* bare Mo(110) against amorphous Si3N4 having 4.3 NH2 and 4.3 NH sites per nm², initial uptake of MoCl5 after the inhibitor (dimethylamino)trimethylsilane (100 Pa; a layer with a one-molecule gap in each cell wherever it stays), precursor pressure of 10 Pa: transition-state theory on rev-vdW-DF2//r²SCAN+rVV10 (no better than guessing on published processes) (remark: this method missed its lab check on sticking probabilities; first steps on ideal surfaces, not a film's selectivity; one patch of a glass that a learned potential made; the limits are for a further step that takes 1 s or no time; the slab has a lower form; this approach missed its lab check on selectivity; uptake on Mo(110) may be too high; uptake on Si3N4 may be too high) lower limit of log10 r_uptake(Mo(110)) − log10 r_uptake(Si3N4) at 550 °C 0.4, upper limit of log10 of the uptake rate on Mo(110) over that on Si3N4 at 550 °C 1.4